Crystal, Method, Interfacial work of separation [J/m2], Shortest film–substrate distance [Å], Interface dipole potential step ΔV [eV]
lanthanum oxyorthosilicate (010)/DyNiSb(100) interface, r²SCAN+rVV10, 0.985, 1.91, -1.05